First-principles data

crystal, system, theory, remark, result
Ti(0001) (clean surface), "ordered monolayer of the thiol C12H26S (R-SH → RS* + ½ H2, R = dodecyl)", optB88-vdW on rev-vdW-DF2 geometries, "this kind of calculation missed its lab check; r2SCAN+rVV10's magnetism here may be an artefact; at one density or more, without spin, though the layer may be magnetic", "packing density with the lowest energy per molecule among 3.85, 4.49 and 5.39 3.85 molecules/nm²"
alpha-phase Al2O3 with a clean exposed (1-102) plane, "ordered monolayer of the amine C18H39N (R-NH2 → RNH2*, R = octadecyl)", optB88-vdW on rev-vdW-DF2 geometries, this kind of calculation missed its lab check, grafting density σ with the lower energy per molecule (tested at 2.74 and 4.11) 4.11 molecules/nm²
"4H-SiC(0001), with one OH on each top Si atom", "ordered monolayer of the aminosilane C10H12F5NSi (O-H* + R-SiMe2(NMe2) → O-SiMe2R* + HNMe2, R = pentafluorophenyl)", r2SCAN+rVV10 on rev-vdW-DF2 geometries, this kind of calculation missed its lab check; on the hexagonally stacked one of this polytype's two terraces, "packing density with the lowest energy per molecule among 2.04, 2.44 and 3.05 2.04 molecules/nm²"
Ag(111) (clean surface), "ordered monolayer of the alkyne C10H18 (R-C≡CH → RCC* + ½ H2, R = octyl)", optB88-vdW on rev-vdW-DF2 geometries, this kind of calculation missed its lab check, "packing density with the lowest energy per molecule among 3.97, 4.63 and 5.56 5.56 molecules/nm²"
bare TiN(100), "ordered monolayer of the amine C4H11N (R-NH2 → RNH2*, R = butyl)", r2SCAN+rVV10 on rev-vdW-DF2 geometries, this kind of calculation missed its lab check, "packing density with the lowest energy per molecule among 3.2, 3.74 and 4.48 3.20 molecules/nm²"
Au(111) (clean surface), "ordered monolayer of the amine C4H11N (R-NH2 → RNH2*, R = butyl)", optB88-vdW on rev-vdW-DF2 geometries, "this kind of calculation missed its lab check; without the herringbone reconstruction; at one density or more, not every molecule is bonded to the surface", "packing density with the lowest energy per molecule among 3.92, 4.58 and 5.49 3.92 molecules/nm²"
pristine ZrN(100), "ordered monolayer of the amine C4H11N (R-NH2 → RNH2*, R = butyl)", BEEF-vdW on rev-vdW-DF2 geometries, this kind of calculation missed its lab check, "packing density with the lowest energy per molecule among 3.18, 3.82 and 4.77 3.18 molecules/nm²"
Re(0001) (clean surface), "ordered monolayer of the phosphonic acid C4H11O3P (R-PO(OH)2 → RPO3H* + ½ H2, R = butyl)", r2SCAN+rVV10 on rev-vdW-DF2 geometries, this kind of calculation missed its lab check, "packing density with the lowest energy per molecule among 3.81, 4.36 and 5.08 5.08 molecules/nm²"
bare Al(111), "ordered monolayer of the thiol C12H23F3S (R-SH → RS* + ½ H2, R = 12,12,12-trifluorododecyl)", BEEF-vdW on rev-vdW-DF2 geometries, this kind of calculation missed its lab check, "packing density with the lowest energy per molecule among 3.63, 4.15 and 4.84 3.63 molecules/nm²"
uncoated rutile-phase SnO2(110), "ordered monolayer of the thiol C10H5F17S (R-SH → RS* + H*, R = 1H,1H,2H,2H-perfluorodecyl, H* on a surface anion)", optB88-vdW on rev-vdW-DF2 geometries, this kind of calculation missed its lab check; sensitive to the slab's thickness, "packing density with the lowest energy per molecule among 1.86, 2.33 and 3.11 1.86 molecules/nm²"
Pt(111) (clean surface), "ordered monolayer of the thiol C11H25NS (R-SH → RS* + ½ H2, R = 11-aminoundecyl)", r2SCAN+rVV10 on rev-vdW-DF2 geometries, this kind of calculation missed its lab check, "packing density with the lowest energy per molecule among 3.75, 4.28 and 5 3.75 molecules/nm²"
"bare tetragonal SrTiO3(001), SrO-ended", "ordered monolayer of the sulfonic acid C12H26O3S (R-SO3H → RSO3* + H*, R = dodecyl, H* on a surface anion)", rev-vdW-DF2, this kind of calculation missed its lab check, "packing density with the lowest energy per molecule among 2.2, 3.3 and 4.95 2.20 molecules/nm²"
bare Ni(111), "ordered monolayer of the phosphonic acid C12H27O3P (R-PO(OH)2 → RPO3* + H2, R = dodecyl)", rev-vdW-DF2, this kind of calculation missed its lab check, "packing density with the lowest energy per molecule among 3.21, 3.85 and 4.81 3.21 molecules/nm²"
clean monoclinic ZrO2(-111), "ordered monolayer of the phosphonic acid C12H24F3O3P (R-PO(OH)2 → RPO3H* + H*, R = 12,12,12-trifluorododecyl, H* on a surface anion)", rev-vdW-DF2, "this kind of calculation missed its lab check; at one density or more, a proton has passed between the heads, so the equation gives their average form; at one density or more, protons moved, so the layer isn't quite the equation's product", grafting density σ with the lower energy per molecule (tested at 2.25 and 4.51) 2.25 molecules/nm²
H-covered diamond(111) with one H per top C site, "ordered monolayer of the alkyne C20H38 (C-H* + R-C≡CH → C-CH=CHR*, R = octadecyl)", r2SCAN+rVV10 on rev-vdW-DF2 geometries, this kind of calculation missed its lab check, "packing density with the lowest energy per molecule among 3.65, 4.56 and 5.21 5.21 molecules/nm²"
pristine NiAl(110), "ordered monolayer of the thiol C6HF5S (R-SH → RS* + ½ H2, R = pentafluorophenyl)", optB88-vdW on rev-vdW-DF2 geometries, this kind of calculation missed its lab check, "packing density with the lowest energy per molecule among 2.89, 3.46 and 4.33 3.46 molecules/nm²"
pristine MgO(100), "ordered monolayer of the sulfonic acid C12H26O3S (R-SO3H → RSO3* + H*, R = dodecyl, H* on a surface anion)", optB88-vdW on rev-vdW-DF2 geometries, this kind of calculation missed its lab check, "packing density with the lowest energy per molecule among 3.25, 3.79 and 4.55 4.55 molecules/nm²"
pristine RuAl(110), "ordered monolayer of the phosphonic acid C11H25O3P (R-PO(OH)2 → RPO3H* + ½ H2, R = undecyl)", BEEF-vdW on rev-vdW-DF2 geometries, this kind of calculation missed its lab check; r2SCAN+rVV10's magnetism here may be an artefact, grafting density σ with the lower energy per molecule (tested at 3.19 and 3.99) 3.19 molecules/nm²
Cu(100) (clean surface), "ordered monolayer of the phosphonic acid C6H2F5O3P (R-PO(OH)2 → RPO3H* + ½ H2, R = pentafluorophenyl)", BEEF-vdW on rev-vdW-DF2 geometries, this kind of calculation missed its lab check, "packing density with the lowest energy per molecule among 2.63, 3.16 and 3.94 3.94 molecules/nm²"
W(110) (clean surface), "ordered monolayer of the carboxylic acid C12H25NO2 (R-COOH → RCOO* + ½ H2, R = 11-aminoundecyl)", r2SCAN+rVV10 on rev-vdW-DF2 geometries, "this kind of calculation missed its lab check; at one density or more, a carboxylate has bent over, and binds through its carbon too", "packing density with the lowest energy per molecule among 3.54, 4.04 and 4.72 3.54 molecules/nm²"
pristine GaN(10-10), "ordered monolayer of the sulfonic acid C8H18O3S (R-SO3H → RSO3* + H*, R = octyl, H* on a surface anion)", optB88-vdW on rev-vdW-DF2 geometries, this kind of calculation missed its lab check, "packing density with the lowest energy per molecule among 2.43, 3.04 and 4.06 3.04 molecules/nm²"
Co(0001) (clean surface), "ordered monolayer of the alcohol C18H38O (R-OH → RO* + ½ H2, R = octadecyl)", r2SCAN+rVV10 on rev-vdW-DF2 geometries, this kind of calculation missed its lab check, "packing density with the lowest energy per molecule among 3.81, 4.76 and 5.44 3.81 molecules/nm²"
bare rutile GeO2(110), "ordered monolayer of the phosphonic acid C8H19O3P (R-PO(OH)2 → RPO3H* + H*, R = octyl, H* on a surface anion)", r2SCAN+rVV10 on rev-vdW-DF2 geometries, "this kind of calculation missed its lab check; sensitive to the slab's thickness; at one density or more, not every molecule is bonded to the surface; at one density or more, a proton has passed between the heads, so the equation gives their average form", "packing density with the lowest energy per molecule among 2.8, 3.74 and 4.2 2.80 molecules/nm²"
adsorbate-free β-phase Mo2N(001), "ordered monolayer of the carboxylic acid C19H38O2 (R-COOH → RCOO* + ½ H2, R = octadecyl)", BEEF-vdW on rev-vdW-DF2 geometries, this kind of calculation missed its lab check; r2SCAN+rVV10's magnetism here may be an artefact, grafting density σ with the lower energy per molecule (tested at 3.69 and 5.54) 3.69 molecules/nm²
pristine (10-10) surface of wurtzite ZnO, "ordered monolayer of the phosphonic acid C6H2F5O3P (R-PO(OH)2 → RPO3H* + H*, R = pentafluorophenyl, H* on a surface anion)", rev-vdW-DF2, "this kind of calculation missed its lab check; at one density or more, protons moved, so the layer isn't quite the equation's product", "packing density with the lowest energy per molecule among 2.39, 2.98 and 3.98 2.39 molecules/nm²"
adsorbate-free β-phase Ga2O3(010), "ordered monolayer of the phosphonic acid C8H19O3P (R-PO(OH)2 → RPO3H* + H*, R = octyl, H* on a surface anion)", r2SCAN+rVV10 on rev-vdW-DF2 geometries, "this kind of calculation missed its lab check; at one density or more, protons moved, so the layer isn't quite the equation's product; at one density or more, includes a rearrangement of the surface", "packing density with the lowest energy per molecule among 1.46, 2.91 and 4.37 1.46 molecules/nm²"
pristine AlN(10-10), "ordered monolayer of the phosphonic acid C11H26NO3P (R-PO(OH)2 → RPO3H* + H*, R = 11-aminoundecyl, H* on a surface anion)", optB88-vdW on rev-vdW-DF2 geometries, "this kind of calculation missed its lab check; at one density or more, protons moved, so the layer isn't quite the equation's product; at one density or more, the molecules pull a cation off the surface, and may etch it", "packing density with the lowest energy per molecule among 2.59, 3.24 and 4.32 3.24 molecules/nm²"
clean anatase TiO2(101) surface, "ordered monolayer of the phosphonic acid C11H26NO3P (R-PO(OH)2 → RPO3H* + H*, R = 11-aminoundecyl, H* on a surface anion)", r2SCAN+rVV10 on rev-vdW-DF2 geometries, "this kind of calculation missed its lab check; at one density or more, protons moved, so the layer isn't quite the equation's product", "packing density with the lowest energy per molecule among 2.58, 3.45 and 5.17 2.58 molecules/nm²"
Rh(111) (clean surface), "ordered monolayer of the phosphonic acid C10H6F17O3P (R-PO(OH)2 → RPO3H* + ½ H2, R = 1H,1H,2H,2H-perfluorodecyl)", BEEF-vdW on rev-vdW-DF2 geometries, this kind of calculation missed its lab check, "packing density with the lowest energy per molecule among 2.3, 2.68 and 3.22 3.22 molecules/nm²"
Ir(111) (clean surface), "ordered monolayer of the thiol C7H8S (R-SH → RS* + ½ H2, R = benzyl)", optB88-vdW on rev-vdW-DF2 geometries, this kind of calculation missed its lab check, "packing density with the lowest energy per molecule among 3.93, 4.49 and 5.24 3.93 molecules/nm²"
Ta(110) (clean surface), "ordered monolayer of the sulfonic acid C6H6O3S (R-SO3H → RSO3* + ½ H2, R = phenyl)", r2SCAN+rVV10 on rev-vdW-DF2 geometries, "this kind of calculation missed its lab check; at one density or more, a packing with broken molecules is lower, so the layer may not last; at one density or more, a ring has leant over, and binds through its carbons", "packing density with the lowest energy per molecule among 3.72, 4.35 and 5.21 3.72 molecules/nm²"
bare Nb(110), "ordered monolayer of the carboxylic acid C7H6O2 (R-COOH → RCOO* + ½ H2, R = phenyl)", BEEF-vdW on rev-vdW-DF2 geometries, "this kind of calculation missed its lab check; at one density or more, a carboxylate has bent over, and binds through its carbon too", "packing density with the lowest energy per molecule among 3.72, 4.34 and 5.21 4.34 molecules/nm²"